Computed values

formula, symmetry, method, remark, result
CaMg11Zn, No. 12, DFT (r2SCAN), -, elastic constant (C11) 72.1 GPa; elastic constant (C12) 20.9 GPa; elastic constant (C13) 21.5 GPa; elastic constant (C22) 71.3 GPa; elastic constant (C23) 25.7 GPa; elastic constant (C33) 68.5 GPa
NbVAl, Imma, DFT (r2SCAN), -, elastic constant (C44) 132 GPa; elastic constant (C55) 93.2 GPa; elastic constant (C66) 99.2 GPa
Ag2NiCr2S6, C2/m, DFT (r2SCAN), -, elastic constant (C11) 120 GPa; elastic constant (C12) 30.7 GPa; elastic constant (C13) 40.6 GPa; elastic constant (C22) 109 GPa; elastic constant (C23) 23.3 GPa; elastic constant (C33) 156 GPa
ordered Sr0.5Ca1.5Ni, No. 12, r2SCAN+rVV10, -, elastic constant (C44) 16.4 GPa; elastic constant (C55) 11.6 GPa; elastic constant (C66) 12.2 GPa; elastic constant (C15) 6.4 GPa; elastic constant (C25) -1.9 GPa; elastic constant (C35) 2.2 GPa
YMg5Rh2, Immm, DFT (r2SCAN), -, elastic constant (C44) 9.7 GPa; elastic constant (C55) 37.8 GPa; elastic constant (C66) 45.4 GPa
Hf8C5N3, R-3m, DFT (r2SCAN), -, elastic constant (C11) 530 GPa; elastic constant (C12) 121 GPa; elastic constant (C13) 129 GPa; elastic constant (C33) 517 GPa; elastic constant (C44) 209 GPa; elastic constant (C14) -9.0 GPa
disodium carbonate, No. 194, DFT (r2SCAN), elastically unstable, elastic constant (C11) 124 GPa; elastic constant (C12) 45.5 GPa; elastic constant (C13) 28.8 GPa; elastic constant (C33) 52.1 GPa; elastic constant (C44) -36.1 GPa
As2Te2S, No. 2, r2SCAN+rVV10, -, elastic constant (C44) 8.0 GPa; elastic constant (C55) 12.6 GPa; elastic constant (C66) 7.8 GPa; elastic constant (C14) -0.3 GPa; elastic constant (C15) 1.2 GPa; elastic constant (C16) 5.1 GPa
CuScW2O8, P-1, DFT (r2SCAN), -, elastic constant (C44) 52.5 GPa; elastic constant (C55) 81.3 GPa; elastic constant (C66) 58.2 GPa; elastic constant (C14) 11.2 GPa; elastic constant (C15) -9.4 GPa; elastic constant (C16) -27.0 GPa
Sr2YPtO6, No. 14, DFT (r2SCAN), -, elastic constant (C44) 60.2 GPa; elastic constant (C55) 52.4 GPa; elastic constant (C66) 77.4 GPa; elastic constant (C15) -4.6 GPa; elastic constant (C25) 0.4 GPa; elastic constant (C35) 2.3 GPa
BaCa6Mg2, No. 12, DFT (r2SCAN), -, elastic constant (C11) 27.1 GPa; elastic constant (C12) 14.3 GPa; elastic constant (C13) 13.3 GPa; elastic constant (C22) 27.9 GPa; elastic constant (C23) 14.7 GPa; elastic constant (C33) 27.5 GPa
filled skutterudite PrFe4P12, -, DFT (r2SCAN), -, elastic constant (C11) 347 GPa; elastic constant (C12) 73.3 GPa; elastic constant (C44) 125 GPa
Hf3ZrSi2, Fmm2, DFT (r2SCAN), -, elastic constant (C11) 280 GPa; elastic constant (C12) 78.2 GPa; elastic constant (C13) 78.0 GPa; elastic constant (C22) 274 GPa; elastic constant (C23) 81.9 GPa; elastic constant (C33) 264 GPa
Ni2Mn3Ti(PO4)6, No. 1, r2SCAN+U, -, elastic constant (C45) 0.2 GPa; elastic constant (C46) 15.8 GPa; elastic constant (C56) 0.2 GPa
MnRuSn4, I422, DFT (r2SCAN), -, elastic constant (C11) 188 GPa; elastic constant (C12) 43.5 GPa; elastic constant (C13) 55.1 GPa; elastic constant (C33) 185 GPa; elastic constant (C44) 50.5 GPa; elastic constant (C66) 66.1 GPa
ScZr2Co2, No. 127, DFT (r2SCAN), -, elastic constant (C11) 133 GPa; elastic constant (C12) 116 GPa; elastic constant (C13) 78.1 GPa; elastic constant (C33) 157 GPa; elastic constant (C44) 35.1 GPa; elastic constant (C66) 29.3 GPa
LiCaN, No. 62, DFT (r2SCAN), -, elastic constant (C11) 129 GPa; elastic constant (C12) 43.1 GPa; elastic constant (C13) 59.6 GPa; elastic constant (C22) 148 GPa; elastic constant (C23) 33.5 GPa; elastic constant (C33) 128 GPa
Ni9O10, No. 2, r2SCAN+U, -, elastic constant (C11) 320 GPa; elastic constant (C12) 131 GPa; elastic constant (C13) 120 GPa; elastic constant (C22) 340 GPa; elastic constant (C23) 116 GPa; elastic constant (C33) 309 GPa
Sr2Zn2Ga3, No. 12, DFT (r2SCAN), -, elastic constant (C44) 23.0 GPa; elastic constant (C55) 14.9 GPa; elastic constant (C66) 17.8 GPa; elastic constant (C15) -7.9 GPa; elastic constant (C25) 1.3 GPa; elastic constant (C35) 0.1 GPa
(VO)2F4·3H2O, C2/c, r2SCAN+U+rVV10, -, elastic constant (C46) -0.2 GPa
BaGaSbS4, P21/m, r2SCAN+rVV10, -, elastic constant (C46) -1.9 GPa
Ag5AuZn6, No. 71, DFT (r2SCAN), -, elastic constant (C44) 64.4 GPa; elastic constant (C55) 12.1 GPa; elastic constant (C66) 63.6 GPa
ordered Cd0.25Zn0.75Te, No. 215, r2SCAN+rVV10, -, elastic constant (C11) 67.3 GPa; elastic constant (C12) 40.4 GPa; elastic constant (C44) 28.4 GPa
SrAu4Ga2Al, No. 166, DFT (r2SCAN), elastically unstable, elastic constant (C11) 128 GPa; elastic constant (C12) 76.9 GPa; elastic constant (C13) 52.1 GPa; elastic constant (C33) 89.3 GPa; elastic constant (C44) -1.0 GPa; elastic constant (C14) -0.9 GPa
Li2SrNpF8, No. 5, DFT (r2SCAN), -, elastic constant (C44) 32.4 GPa; elastic constant (C55) 22.2 GPa; elastic constant (C66) 28.3 GPa; elastic constant (C15) 12.9 GPa; elastic constant (C25) 2.0 GPa; elastic constant (C35) -9.7 GPa
epsilon-Cu3Sn, No. 63, DFT (r2SCAN), -, elastic constant (C44) 56.0 GPa; elastic constant (C55) 59.5 GPa; elastic constant (C66) 35.3 GPa
AgZn, No. 141, DFT (r2SCAN), -, elastic constant (C11) 119 GPa; elastic constant (C12) 115 GPa; elastic constant (C13) 84.6 GPa; elastic constant (C33) 142 GPa; elastic constant (C44) 46.0 GPa; elastic constant (C66) 70.9 GPa
Ba4(HF2)(PF6)3F4, No. 2, DFT (r2SCAN), -, elastic constant (C44) 13.4 GPa; elastic constant (C55) 9.2 GPa; elastic constant (C66) 13.5 GPa; elastic constant (C14) 0.2 GPa; elastic constant (C15) -1.9 GPa; elastic constant (C16) 2.3 GPa
Sr3Zn4Ga2, C2/m, DFT (r2SCAN), -, elastic constant (C11) 74.3 GPa; elastic constant (C12) 29.7 GPa; elastic constant (C13) 18.4 GPa; elastic constant (C22) 87.5 GPa; elastic constant (C23) 30.3 GPa; elastic constant (C33) 75.3 GPa
CsCa(N3)3·H2O, No. 2, DFT (r2SCAN), -, elastic constant (C24) 0.4 GPa; elastic constant (C25) 2.4 GPa; elastic constant (C26) 1.6 GPa; elastic constant (C34) -2.6 GPa; elastic constant (C35) 1.6 GPa; elastic constant (C36) 1.7 GPa
Pr2Co2Al, No. 71, DFT (r2SCAN), -, elastic constant (C11) 116 GPa; elastic constant (C12) 53.7 GPa; elastic constant (C13) 47.6 GPa; elastic constant (C22) 107 GPa; elastic constant (C23) 55.7 GPa; elastic constant (C33) 93.2 GPa
Sr4Pt3Ag, Pmm2, DFT (r2SCAN), -, elastic constant (C11) 69.2 GPa; elastic constant (C12) 37.2 GPa; elastic constant (C13) 31.6 GPa; elastic constant (C22) 78.2 GPa; elastic constant (C23) 42.8 GPa; elastic constant (C33) 81.3 GPa